Calculated properties

am-InGaZnO4, O atom (bonded to 1 In, 1 Ga and 1 Zn; 3.68 Å from the defect) at an O vacancy (charge 0; the missing O was bonded to 1 Ga and 3 Zn; nearest metals Ga at 1.5 Å, Zn at 1.5 Å, Zn at 2.6 Å, Zn at 2.7 Å and Ga at 3.6 Å)
functional: HSE06 on r2SCAN geometries
remark: such values missed their lab check; a learned potential made the glass
¹⁷O C_Q: 5.11 MHz